crystal & symmetry & theory & result \\
\hline
chromium manganese boride CrMnB$_{4}$ & No. 191 & r²SCAN & magnetization 0.17 T; spin polarization ratio at the Fermi level -43 % \\
BaMoSbO$_{6}$ & No. 149 & r²SCAN+U & minimum Mo–O interatomic distance 1.98 Å; minimum Sb–O interatomic distance 1.99 Å; minimum Ba–O interatomic distance 2.75 Å \\
La$_{6}$YAl$_{2}$ intermetallic & No. 12 & r²SCAN & ρλ along the worst axis 76.7 ×10⁻¹⁶ Ω m² \\
LaAgIn intermetallic & No. 187 & r²SCAN & unscreened intraband plasma energy 3.66 eV; smallest principal Drude plasma energy ħω_p 3.00 eV; position of the lowest plasmon resonance 10.92 eV; plasmonic quality factor −ε$_{1}$/ε$_{2}$ at 633 nm 0.23; solar absorptance of an opaque sample 45 %; visible light transmittance of a 10 nm film 28 % \\